Simulation summary

PBE run on tetragonal Ba3Ti2SnO9 [P4/mmm, no. 123], (100) plane strained biaxially by +1.6% finished: m_e* = 0.68 m_0